Calculated properties

Within harmonic transition-state theory on RPBE//rev-vdW-DF2, the reaction HCOOH* → HCO* + OH* on Ru(0001) precovered with 1.3 cod per nm² (1.59 nm² cell, cod: 1,5-cyclooctadiene) (remark: any barrier to entering the layer is left out) is found to have a log10 γ (reaction probability per gas-phase collision with the surface, no blocking by the layer, 300 °C) of -8.4.